Computed values

a-In-Ga-O (cation ratio In:Ga = 1:5), Ga atom (bonded to 4 O; 3.71 Å from the defect) (the lower in coupling of 2 such) at interstitial H (charge +1; as a hydroxyl; nearest metals Ga at 2.5 Å, Ga at 2.6 Å, In at 2.8 Å, Ga at 2.8 Å and In at 2.9 Å) | r2SCAN (remark: such values missed their lab check; a learned potential made the glass) | gallium-71 quadrupolar coupling C_Q: -9.7 MHz | asymmetry ηQ of the quadrupole coupling tensor: 0.82
amorphous Ga-Zn oxide (Ga:Zn = 1:5), Ga atom (bonded to 4 O; 3.68 Å from the defect) at interstitial H (charge +1; as a hydroxyl; nearest metals Zn at 2.4 Å, Zn at 2.6 Å, Zn at 3.1 Å, Ga at 3.1 Å and Zn at 3.1 Å) | LAK on r2SCAN geometries (remark: such values missed their lab check; a learned potential made the glass) | gallium-71 quadrupolar coupling C_Q: -12.7 MHz
amorphous In-Ga-Zn-O (In:Ga:Zn = 1:4:1), Ga atom (bonded to 4 O; 3.72 Å from the defect) at an O vacancy holding one H (charge +1; as H on metal; the missing O was bonded to 1 In, 1 Ga and 1 Zn; nearest metals Ga at 1.9 Å, In at 2.2 Å, Zn at 2.2 Å, Ga at 3.4 Å and Ga at 3.6 Å) | HSE06 on r2SCAN geometries (remark: such values missed their lab check; a learned potential made the glass) | gallium-71 quadrupolar coupling C_Q: 12.7 MHz
amorphous Ga-Zn oxide (Ga:Zn = 1:1), Ga atom (bonded to 4 O; 3.37 Å from the defect) at interstitial H (charge -1; as a hydroxyl; nearest metals Ga at 2.3 Å, Zn at 2.4 Å, Zn at 2.6 Å, Zn at 2.7 Å and Zn at 2.9 Å) | LAK on r2SCAN geometries (remark: such values missed their lab check; a learned potential made the glass; metals trap two of the electrons; the sign means little, as η is near 1) | gallium-71 quadrupolar coupling C_Q: 8.4 MHz
a-In-Ga-O (cation ratio In:Ga = 1:1), Ga atom (neighbours O at 1.81, 1.84, 1.88 and 1.89 Å; nearest metal Ga at 3.18 Å; 2.4 Å from the defect) at interstitial H (charge +1; as a hydroxyl; nearest metals Ga at 2.4 Å, Ga at 2.7 Å, In at 2.8 Å, In at 2.8 Å and In at 2.8 Å) | r2SCAN (remark: such values missed their lab check; a learned potential made the glass) | gallium-71 quadrupolar coupling C_Q: -15.4 MHz | asymmetry ηQ of the quadrupole coupling tensor: 0.31
amorphous Ga2O3, Ga atom (bonded to 5 O; to 4 O without the defect; 2.60 Å from the defect) at interstitial H (charge -1; as a hydroxyl; nearest metals Ga at 2.4 Å, Ga at 2.5 Å, Ga at 2.6 Å, Ga at 2.6 Å and Ga at 2.9 Å) | HSE06 on r2SCAN geometries (remark: such values missed their lab check; a learned potential made the glass; metals trap two of the electrons; includes a lasting rearrangement of the glass) | gallium-71 quadrupolar coupling C_Q: -14.6 MHz
a-Ga-Zn-O (cation ratio Ga:Zn = 5:1), Ga atom (bonded to 4 O; 3.94 Å from the defect) at an O vacancy holding one H (charge +1; as H on metal; the missing O was bonded to 3 Ga; nearest metals Ga at 1.6 Å, Ga at 2.0 Å, Ga at 3.0 Å, Ga at 3.1 Å and Zn at 3.3 Å) | LAK on r2SCAN geometries (remark: such values missed their lab check; a learned potential made the glass; includes a lasting rearrangement of the glass) | gallium-71 quadrupolar coupling C_Q: -10.7 MHz
a-In-Ga-O (cation ratio In:Ga = 1:2), Ga atom (bonded to 5 O; 3.76 Å from the defect) at an O vacancy with one H 3.6 Å away (charge -1; as H on metal; the missing O was bonded to 1 In and 2 Ga; the metals nearest to the vacant site are In at 1.5 Å, Ga at 1.7 Å, In at 2.5 Å, Ga at 3.0 Å and Ga at 3.3 Å) | r2SCAN (remark: such values missed their lab check; a learned potential made the glass; metals trap two of the electrons, and in HSE06 such forms are almost never as stable as charge +1; the sign means little, as η is near 1) | gallium-71 quadrupolar coupling C_Q: -12.1 MHz | asymmetry ηQ of the quadrupole coupling tensor: 0.94